Formula & Space group & Functional & Result \\
\hline
Al3Ga2TlAs6 & P3m1, trigonal & DFT-PBEsol & shear modulus (Hill average) 33.69 GPa; Young's modulus (Hill average) 86.10 GPa; elastic constant C11 113.4 GPa; elastic constant C12 45.30 GPa; elastic constant C13 32.64 GPa; elastic constant C33 133.2 GPa \\
PtNb & P4/mmm, tetragonal & MACE-MPA-0 (machine-learned potential) & shear modulus (Hill average) 108.8 GPa; Young's modulus (Hill average) 284.0 GPa; elastic constant C11 411.9 GPa; elastic constant C12 142.5 GPa; elastic constant C13 165.6 GPa; elastic constant C33 416.9 GPa \\
ThMgN2 & Pmmn, orthorhombic & PET-OMat-S+D3(BJ) (machine-learned potential) & shear modulus (Hill average) 51.25 GPa; Young's modulus (Hill average) 130.7 GPa; Poisson's ratio (Hill average) 0.276; longitudinal speed of sound in a polycrystal 4.646 km/s; transverse speed of sound in a polycrystal 2.587 km/s; elastic Debye temperature 344.6 K \\
trititanium tetranitride (Ti3N4) & R-3m, rhombohedral & DFT-PBEsol & shear modulus (Hill average) 71.44 GPa; Young's modulus (Hill average) 194.7 GPa; elastic constant C11 404.7 GPa; elastic constant C12 212.2 GPa; elastic constant C13 151.5 GPa; elastic constant C33 316.9 GPa \\
RuSbAs & Pmn21, orthorhombic & DFT-PBEsol & shear modulus (Hill average) 96.34 GPa; Young's modulus (Hill average) 237.3 GPa; Poisson's ratio (Hill average) 0.231; longitudinal speed of sound in a polycrystal 5.599 km/s; transverse speed of sound in a polycrystal 3.310 km/s \\
Cu2LaBaAs2 & P-3m1, trigonal & PET-OMat-S (machine-learned potential) & shear modulus (Hill average) 38.25 GPa; Young's modulus (Hill average) 95.50 GPa; elastic constant C11 125.4 GPa; elastic constant C12 38.29 GPa; elastic constant C13 37.18 GPa; elastic constant C33 97.51 GPa \\
FeRuTiSc & F-43m, cubic & MACE-MPA-0 (machine-learned potential) & shear modulus (Hill average) 71.80 GPa; Young's modulus (Hill average) 187.2 GPa; elastic constant C11 317.0 GPa; elastic constant C12 80.06 GPa; elastic constant C44 50.73 GPa; Poisson's ratio (Hill average) 0.304 \\
Al3Ga2PN4 & R3m, rhombohedral & SevenNet-0 (machine-learned potential) & shear modulus (Hill average) 64.01 GPa; Young's modulus (Hill average) 169.0 GPa; elastic constant C11 245.0 GPa; elastic constant C12 96.27 GPa; elastic constant C13 103.8 GPa; elastic constant C33 322.9 GPa \\
PbB2Se2S2 & C2 & DFT-PBEsol & shear modulus (Hill average) 25.79 GPa; Young's modulus (Hill average) 65.69 GPa; highest zone-centre vibration of the computed cell 749.6 cm⁻¹; energy of mixing from PbB2Se4 and PbB2S4 in the I422 structure 4.812 meV/atom; Poisson's ratio (Hill average) 0.273; longitudinal speed of sound in a polycrystal 3.942 km/s \\
Y2RuSi & Amm2 & MACE-MPA-0 (machine-learned potential) & shear modulus (Hill average) 32.00 GPa; Young's modulus (Hill average) 84.16 GPa; Poisson's ratio (Hill average) 0.315; longitudinal speed of sound in a polycrystal 4.528 km/s; transverse speed of sound in a polycrystal 2.353 km/s; elastic Debye temperature 279.6 K \\
RbCsS & P42/mmc, tetragonal & PET-OMAD-S (machine-learned potential) & shear modulus (Hill average) 3.94 GPa; Young's modulus (Hill average) 10.99 GPa; elastic constant C11 23.25 GPa; elastic constant C12 16.60 GPa; elastic constant C13 12.83 GPa; elastic constant C33 28.01 GPa \\
WMnBaO6 & P312, trigonal & CHGNet 0.3.0 (machine-learned potential) & shear modulus (Hill average) 28.15 GPa; Young's modulus (Hill average) 74.93 GPa; elastic constant C11 137.9 GPa; elastic constant C12 70.67 GPa; elastic constant C13 46.95 GPa; elastic constant C33 87.28 GPa \\
MoVTi6C4 & R3m, rhombohedral & SevenNet-l3i5 (machine-learned potential) & shear modulus (Hill average) 70.39 GPa; Young's modulus (Hill average) 186.5 GPa; elastic constant C11 288.7 GPa; elastic constant C12 138.2 GPa; elastic constant C13 117.8 GPa; elastic constant C33 273.8 GPa \\
TiNi5Sb & P4/mmm & PET-OMat-S (machine-learned potential) & shear modulus (Hill average) 65.86 GPa; Young's modulus (Hill average) 172.8 GPa; elastic constant C11 205.4 GPa; elastic constant C12 119.1 GPa; elastic constant C13 124.1 GPa; elastic constant C33 233.7 GPa \\
TiAgAl5 & P4/mmm & SevenNet-0 (machine-learned potential) & shear modulus (Hill average) 20.09 GPa; Young's modulus (Hill average) 56.20 GPa; elastic constant C11 136.0 GPa; elastic constant C12 81.00 GPa; elastic constant C13 85.78 GPa; elastic constant C33 89.50 GPa \\
ZnCdRb2Sb2 & P-6m2, hexagonal & PET-MAD-S 1.6+D3(BJ) (machine-learned potential) & shear modulus (Hill average) 18.92 GPa; Young's modulus (Hill average) 46.04 GPa; elastic constant C11 75.98 GPa; elastic constant C12 23.83 GPa; elastic constant C13 10.70 GPa; elastic constant C33 30.42 GPa \\